[B2GP-PLYP-D3(BJ)//ωB97X-D3(BJ)] gas-phase electron-impact dissociative ionization e + HONO → NO⁺ + OH + 2e, parent molecule: nitrous acid (remark: this method's mean absolute error is over its lab check's limit): thermodynamic threshold (T = 0 K) = 11.25 eV